DFT results

With DFT (PBE), we obtain for CdAl$_{2}$HfO$_{6}$ (#164) (-1.5% biaxial strain in the (0001) plane) a lattice parameter a of 3.354 Å, a unit-cell parameter c of 11.63 Å, a volumetric mass density of 6.459 g/cm³, an average distance from each atom to its closest neighbor of 1.921 Å, a minimum distance from Hf to its nearest neighbors of 2.110 Å and a longest center-to-vertex distance in the Hf coordination polyhedron of 2.407 Å.